DFT results

Compound  Space group  Functional  Formation enthalpy [eV/atom]
LiMgO₄V  Imma  DFT (r2SCAN)  -2.73